{"compound": "PtCu₂Br₆", "space_group": "R-3, #148", "method": "r2SCAN+D4", "density [g/cm³]": 5.87}
{"compound": "PbRaO₃", "space_group": "Pm-3m, #221", "method": "r2SCAN+rVV10", "density [g/cm³]": 9.92, "formation energy with respect to competing phases [meV atom⁻¹]": -39, "cohesion energy [eV/atom]": 4.59, "D(E_F) [per eV per atom]": 0.11}
{"compound": "Ni₂NdAs₂", "space_group": "I4/mmm, #139", "system": "spin polarisation off", "method": "r2SCAN", "density [g/cm³]": 8.23, "D(E_F) [per eV per atom]": 0.369}
{"compound": "yttrium oxyselenide (Y₂O₂Se)", "space_group": "P-3m1, #164", "method": "r2SCAN+rVV10", "density [g/cm³]": 5.59, "formation energy with respect to competing phases [meV atom⁻¹]": -96, "cohesion energy [eV/atom]": 6.89}
{"compound": "MoI₂F₆", "space_group": "Cmmm, #65", "method": "optB86b-vdW", "density [g/cm³]": 4.20, "formation energy with respect to competing phases [meV atom⁻¹]": 22, "D(E_F) [per eV per atom]": 0.25}
{"compound": "K₄PN₃", "space_group": "R3, #146", "method": "r2SCAN+rVV10", "density [g/cm³]": 2.40, "formation energy with respect to competing phases [meV atom⁻¹]": 14, "cohesion energy [eV/atom]": 3.13}
{"compound": "sodium tetrathiotantalate (Na₃TaS₄)", "space_group": "I-42m, #121", "method": "r2SCAN+rVV10", "density [g/cm³]": 2.85, "cohesion energy [eV/atom]": 4.28}
{"compound": "RhMg₂", "space_group": "I4/mmm, #139", "method": "r2SCAN", "density [g/cm³]": 4.97, "formation energy with respect to competing phases [meV atom⁻¹]": -35, "cohesion energy [eV/atom]": 3.38, "D(E_F) [per eV per atom]": 0.30}
{"compound": "Ru₂SrSi₂", "space_group": "I4/mmm, #139", "method": "r2SCAN", "density [g/cm³]": 6.26, "cohesion energy [eV/atom]": 5.48, "D(E_F) [per eV per atom]": 0.359}
{"compound": "Th₅Ge₃", "space_group": "P6₃/mcm, #193", "method": "r2SCAN", "density [g/cm³]": 10.29, "formation energy with respect to competing phases [meV atom⁻¹]": 58, "cohesion energy [eV/atom]": 5.82, "D(E_F) [per eV per atom]": 0.56}
{"compound": "defect chalcopyrite In₂HgTe₄", "space_group": "I-4, #82", "measured": "density 6.3 g/cm³ (defect chalcopyrite, structure assignment marked uncertain)", "method": "r2SCAN+rVV10", "density [g/cm³]": 6.35, "formation energy with respect to competing phases [meV atom⁻¹]": -16, "cohesion energy [eV/atom]": 2.67}
{"compound": "Sr3W2O9", "space_group": "R-3c", "method": "r2SCAN", "density [g/cm³]": 6.89, "formation energy with respect to competing phases [meV atom⁻¹]": 68, "cohesion energy [eV/atom]": 6.21}
{"compound": "Sr2Pt10H", "space_group": "Cmmm", "method": "r2SCAN+rVV10", "density [g/cm³]": 15.67, "formation energy with respect to competing phases [meV atom⁻¹]": 30, "cohesion energy [eV/atom]": 5.69, "D(E_F) [per eV per atom]": 0.63}
{"compound": "thorium monosilicide (ThSi)", "space_group": "Fm-3m, #225", "measured": "ThSi (orthorhombic, Pnma): density 9.03 g/cm³ (theoretical density)", "method": "r2SCAN", "density [g/cm³]": 7.80, "formation energy with respect to competing phases [meV atom⁻¹]": 9, "cohesion energy [eV/atom]": 6.01, "D(E_F) [per eV per atom]": 0.27}
{"compound": "PdLiKAs₂", "space_group": "Cmcm, #63", "method": "r2SCAN+rVV10", "density [g/cm³]": 4.62, "formation energy with respect to competing phases [meV atom⁻¹]": 21, "cohesion energy [eV/atom]": 3.22}
{"compound": "Au₇Cu₂PtCoO₂", "space_group": "P3m1, #156", "method": "r2SCAN+rVV10", "density [g/cm³]": 15.97, "formation energy with respect to competing phases [meV atom⁻¹]": 70, "cohesion energy [eV/atom]": 4.29, "D(E_F) [per eV per atom]": 0.35}
{"compound": "SnAlLi₂", "space_group": "P4/mmm, #123", "method": "r2SCAN", "density [g/cm³]": 3.65, "formation energy with respect to competing phases [meV atom⁻¹]": 73, "cohesion energy [eV/atom]": 2.74, "D(E_F) [per eV per atom]": 0.30}
{"compound": "Ag₂Ca₃LiP₃", "space_group": "Amm2, #38", "method": "r2SCAN", "density [g/cm³]": 4.09, "formation energy with respect to competing phases [meV atom⁻¹]": -7, "cohesion energy [eV/atom]": 3.63}
{"compound": "Pt₂YKSb₂", "space_group": "P6₃/mmc, #194", "method": "PBEsol", "density [g/cm³]": 8.31, "D(E_F) [per eV per atom]": 0.87}
{"compound": "Ta₂SrCl₁₂", "space_group": "I-42d, #122", "system": "spin polarisation off", "method": "r2SCAN+rVV10", "density [g/cm³]": 3.07, "cohesion energy [eV/atom]": 4.16}
{"compound": "RhNaF₄", "space_group": "Cmmm, #65", "method": "r2SCAN", "density [g/cm³]": 4.23, "formation energy with respect to competing phases [meV atom⁻¹]": 36, "cohesion energy [eV/atom]": 3.88}
{"compound": "silver(I) tricyanomethanide (AgC₄N₃)", "space_group": "Fdd2, #43", "method": "r2SCAN", "density [g/cm³]": 2.51, "formation energy with respect to competing phases [meV atom⁻¹]": 515, "cohesion energy [eV/atom]": 5.45}
{"compound": "VRe2", "space_group": "P-3m1", "method": "r2SCAN", "density [g/cm³]": 16.52, "formation energy with respect to competing phases [meV atom⁻¹]": 76, "cohesion energy [eV/atom]": 6.80, "D(E_F) [per eV per atom]": 0.75}
{"compound": "zinc-blende beryllium polonide", "measured": "density 7.3 g/cm³ (sphalerite)", "method": "r2SCAN", "density [g/cm³]": 7.16, "formation energy with respect to competing phases [meV atom⁻¹]": -115, "cohesion energy [eV/atom]": 3.11}